Computed values

magnesium metastannate (Cmcm) by r²SCAN -> ΔE_f -2.20 eV atom⁻¹
NpAs2 (P4/nmm), neutral Np interstitial, 24-atom cell by PBEsol -> maximum host-atom displacement 0.298 Å
CdZn3Se3Te (R3m), Ag replacing Cd (Ag_Cd), 1-in-4 replacement by HSE06 (remark: doubtful: it includes the strain energy of another functional's geometry) -> substitutional energy 1.96 eV
L12 VIr3 by HSE06 -> DOS within ~0.4 eV of E_F 0.361 states/eV per atom
IrPt2B2 (C2/m), (001)-oriented surface, 10.8 Å thick layer by PET-OMat-S (machine-learned potential) -> surface energy σ 1.43 J m⁻²
NiGeO3 (R-3), (0001)-oriented surface, 13.6 Å thick layer by N12 -> IP 5.20 eV
Ga3Al5As4Sb4 (R3m), Si replacing Sb (Si_Sb) (site 4 of 4), 1-in-12 replacement by HSE06 -> computed largest eigenvalue gap in the neighborhood of the Fermi level 0.485 eV, computed energy gap between occupied and unoccupied states 0.000 eV
Sr2Fe2OSe2F2 (I4/mmm), neutral Sr vacancy, 36-atom cell, from the pure elements by r²SCAN+rVV10 (remark: doubtful: it includes the strain energy of another functional's geometry) -> defect formation energy 5.92 eV
Sb6S2Se2Te5 (P-1) by rVV10 -> unit cell dimension a 4.238 Å, unit-cell parameter b 10.45 Å, lattice constant c 11.17 Å
MnZn2O3 (Cc), neutral Zn vacancy (V_Zn) (site 2 of 2), 36-atom simulation cell, with respect to the elemental phases by PBEsol (remark: doubtful: it relaxed to a cell whose proportions differ from the given one's by over 8%) -> defect formation energy 2.40 eV
TiW2 (Fd-3m), V substituting for Ti, 1 in 8 by LDA (remark: doubtful: it includes the strain energy of another functional's geometry) -> substitutional energy 1.14 eV
Fe2Ge, (10-10)-oriented film, t ≈ 11 Å, outermost Fe atoms replaced with Ni by r²SCAN -> DOS within ~0.2 eV of E_F 0.660 states/eV per atom, spin polarization ratio near the Fermi energy -52.91 %, highest spin moment of any atom 2.862 μ_B